First-principles data

Hf2PtSe4Te2 (P3m1) was studied in rVV10 (remark: without LO-TO splitting), where its ω_max(Γ) equals 203 cm^-1.

Within PET-MAD-S 1.6 (machine-learned potential), hexagonal intermetallic Zr3Ir2RhAl3 (P-62m, #189) is found to have an atomic volume of 17.2 Å³/atom.

Within DFT (PBEsol), rhombohedral niobium titanium carbide (NbTi2C2) (R-3m, #166) (remark: without LO-TO splitting) is found to have an ω_max(Γ) of 638 cm^-1.

hexagonal SrCaNCl (P6_3mc, #186) was studied in r2SCAN meta-GGA (remark: doubtful), where its directionally averaged hole effective mass (harmonic mean) equals 3.216 m_0.

Within PET-MAD-S 1.6+D3(BJ) (machine-learned potential), cubic strontium lanthanum oxide (SrLa2O4) (Fd-3m, #227) is found to have an isotropic average of the lattice thermal conductivity tensor at 300 K of 7.216 W m-1 K-1 and an average lattice thermal conductivity of the isotopically pure crystal at 300 K of 7.223 W m-1 K-1.

Within r2SCAN+SOC, SrCuPtGe2 (I-4m2) is found to have a near-Fermi-level density of states (DOS, window half-width ≈ 0.2 eV) of 0.454 states/eV per atom.

rhombohedral Cd4SSe2Te (R3m, #160) was studied in MACE-MPA-0 (machine-learned potential), where its formation energy equals -0.58 eV/atom.

monoclinic Cs6H4IBr (C2/m, #12) was studied in MS-B86bl, where its effective mass of electrons equals 0.54 m_0.

Within SevenNet-l3i5 (machine-learned potential), monoclinic Ca2N2S (C2/c, #15) (under uniaxial strain of -0.8% in the [010] direction) (remark: without LO-TO splitting) is found to have an ω_max(Γ) of 1675 cm^-1.

Zr3PbO8 (P-43m) was studied in PET-OMat-S+D3(BJ) (machine-learned potential), where its lowest optical phonon frequency at Γ (imaginary shown as negative) equals -50.82 cm^-1.

Within HSE06 hybrid DFT, cubic intermetallic Ta3Sn (Pm-3n, #223) (under uniaxial strain of -1.5% in the [111] direction) (remark: doubtful: the k-mesh, or the interpolation on it, may be too coarse) is found to have a near-Fermi-level density of states (DOS, window half-width ≈ 0.2 eV) of 0.828 states/eV per atom.

Within PET-OMat-S (machine-learned potential), monoclinic intermetallic NbW2 (C2/m, #12) (remark: without LO-TO splitting) is found to have an ω_max(Γ) of 254 cm^-1.

hexagonal intermetallic NbNiCuAl (P-6m2, #187) was studied in SevenNet-l3i5 (machine-learned potential) (remark: without LO-TO splitting), where its ω_max(Γ) equals 345 cm^-1.

orthorhombic intermetallic Ta5Ru (Cmmm, #65) was studied in DFT-LDA, where its computed energy gap equals 0.00 eV.

Within r2SCAN meta-GGA, tetragonal intermetallic ScHfCu4 (P4/mmm, #123) (fixed ScHfAu4 cell) is found to have a near-Fermi-level density of states (DOS, window half-width ≈ 0.2 eV) of 0.379 states/eV per atom, a direction-averaged ωp of 3.302 eV, an ab-plane unscreened plasma frequency of 3.744 eV, a direction-averaged ρλ of 22.73 10⁻¹⁶ Ω m² and a bulk resistivity × MFP, basal plane of 17.15 10⁻¹⁶ Ω m².

Within HSE06 hybrid DFT, cubic intermetallic HfAuZn2 (F-43m, #216) (remark: without LO-TO splitting) is found to have an ω_max(Γ) of 164 cm^-1.